compound, symmetry, case, method, remark, result, experiment
ScNi5Al4, P4/mmm, "(110) surface, 8.2 Å film", PBEsol, -, density of states within about 0.2 eV of the Fermi level 0.545 states/eV per atom, -
triclinic IrTe2, #2, "substitutional antimony impurity at the tellurium site (Sb(Te)) (site 3 of 5), 1 in 30", TM, -, density of states within about 0.4 eV of the Fermi level 0.438 states/eV per atom, -
Ti10Zn8AlGa intermetallic, #139, -, PET-OMat-S (machine-learned potential), -, volume 15.6 Å³/atom, -
mercury oxide (HgO), #154, -, LDA, -, calculated widest gap near the Fermi level 1.218 eV; calculated gap between filled and empty levels 1.218 eV, HgO (Pnma): band gap = 2.15 eV (300 K)
Nb12PtSn3, Pmmm, "neutral Nb vacancy (site 1 of 5), 32-atom cell", r2SCAN, -, mean outward shift of the defect site's first shell of neighbours -0.019 Å; largest shift of a host atom 0.142 Å, -
Cd7HgS2Se6, P3m1, "neutral Cd vacancy (site 2 of 3), 32-atom cell, from the pure elements", SevenNet-0+D3(BJ) (machine-learned potential), -, formation energy 2.53 eV, -
TaMo3C2N2, P-6m2, -, vdW-DF-cx, doubtful: it includes the strain energy of another functional's geometry, formation energy -0.59 eV/atom, -
Sc3Rh2Pt intermetallic, #123, "(101) slab, 9.1 Å film", AM05, doubtful: it includes the strain energy of another functional's geometry, surface energy 2.11 J/m2, -